{"formula": "the aqueous oxidation of the Si-B bond of SiH2(OH)-BH3⁻ (a cluster model of boron-doped silicon) by H2O2 with F⁻", "case": "3 further explicit waters, etchant at 1 mol/L, its parts already together, one-step oxidation", "xc": "ωB97M-V/C-PCM//B3LYP-D4", "remark": "this method missed its lab check; continuum solvation is poor at so high a charge", "Gibbs energy change ΔG for forming the prereaction complex from the separated reactants at 25 °C [kJ mol⁻¹]": 20.7, "TS free energy vs. isolated reactants (Si-O and B-O made, Si-B and O-O broken, with H transfer) at 25 °C [kJ mol⁻¹]": 137.6, "relative free energy of the product complex (PC) at 25 °C, with the sum of the isolated reactants set to zero [kJ mol⁻¹]": -465.4}